Calculated properties

crystal	space group	functional	result	measured
CeGaIr	P4/nmm	r²SCAN	theoretical density 10.36 g/cm^3; energy above the convex hull of competing phases 124 meV atom⁻¹; cohesive energy Ec 5.42 eV/atom; density of states at the Fermi level 1.03 per eV per atom	-
CuO	P6_222	r2SCAN+rVV10	theoretical density 6.84 g/cm^3; energy above the convex hull of competing phases 82 meV atom⁻¹; cohesive energy Ec 4.21 eV/atom	CuO (C2/c): density 6.4 g/cm³ (293 to 298 K), cohesive energy 744.8 kJ/mol, or 3.86 eV per atom (standard enthalpy of atomisation at 298 K)
InRu2U	Pa-3	PBE	theoretical density 11.66 g/cm^3; energy above the convex hull of competing phases 47 meV atom⁻¹; cohesive energy Ec 5.70 eV/atom; density of states at the Fermi level 1.13 per eV per atom	-
FeH2MnO4	Cc	r2SCAN+U	theoretical density 4.36 g/cm^3	-
Ag2S4SiSr	I-42m	r2SCAN+rVV10	theoretical density 4.43 g/cm^3; energy above the convex hull of competing phases -12 meV atom⁻¹; cohesive energy Ec 4.20 eV/atom	density 4.379 g/cm³ (tetragonal, X-ray density)
PmPaO4	I41/amd	r²SCAN	theoretical density 9.05 g/cm^3	-
KSb3Zn4	P4/mmm	r2SCAN+rVV10	theoretical density 5.38 g/cm^3; energy above the convex hull of competing phases 26 meV atom⁻¹; cohesive energy Ec 2.19 eV/atom; density of states at the Fermi level 0.12 per eV per atom	-
BaCl6Th	P-6	r2SCAN+rVV10	theoretical density 4.27 g/cm^3; energy above the convex hull of competing phases 9 meV atom⁻¹; cohesive energy Ec 4.80 eV/atom	-
Ta2V3B4P3	P-6m2	r²SCAN	theoretical density 8.08 g/cm^3; energy above the convex hull of competing phases 66 meV atom⁻¹; cohesive energy Ec 6.23 eV/atom; density of states at the Fermi level 0.34 per eV per atom	-
Ge2Li5Mg	Pmmn	PBE	theoretical density 2.38 g/cm^3; energy above the convex hull of competing phases 37 meV atom⁻¹; cohesive energy Ec 2.44 eV/atom; density of states at the Fermi level 0.33 per eV per atom	-
Li3Mn3Ni2O8	C2/m	r2SCAN+rVV10	theoretical density 5.15 g/cm^3; energy above the convex hull of competing phases 65 meV atom⁻¹; cohesive energy Ec 4.91 eV/atom	-
B4NaNb	Immm	PBE	theoretical density 4.38 g/cm^3; energy above the convex hull of competing phases 79 meV atom⁻¹; cohesive energy Ec 5.82 eV/atom; density of states at the Fermi level 0.20 per eV per atom	-
corundum-type O3Ti2	-	r²SCAN	theoretical density 4.63 g/cm^3; energy above the convex hull of competing phases -22 meV atom⁻¹; cohesive energy Ec 6.74 eV/atom; density of states at the Fermi level 0.22 per eV per atom	density 4486 kg/m³, or 4.486 g/cm³ (corundum type), cohesive energy 6.7 eV per atom (heat of atomization of crystalline solid)
Li2CuGaP2	I-42d	r2SCAN+rVV10	theoretical density 3.93 g/cm^3; energy above the convex hull of competing phases 36 meV atom⁻¹; cohesive energy Ec 3.47 eV/atom	-
CoMgSi	P4_122	r²SCAN	theoretical density 4.61 g/cm^3; energy above the convex hull of competing phases 89 meV atom⁻¹; cohesive energy Ec 3.93 eV/atom; density of states at the Fermi level 0.31 per eV per atom	-
La2Ni9Zn8	R-3m	r²SCAN	theoretical density 8.29 g/cm^3; cohesive energy Ec 3.55 eV/atom; density of states at the Fermi level 0.412 per eV per atom	-